Task: estimate the r2SCAN+rVV10 result for tetragonal gadolinium iron germanide GdFe<sub>2</sub>Ge<sub>2</sub> in I4/mmm, tetragonal.
Answer: largest atomic moment 7.07 μB, magnetisation 1.72 T, size of the spin polarisation at Fermi level 3 % and lead of parallel spins over the best other order 4 meV per magnetic atom

Q: What does HSE06 give for monoclinic Hg<sub>2</sub>TeI<sub>2</sub> in Cc, monoclinic?
A: The calculated band gap is 2.31 eV.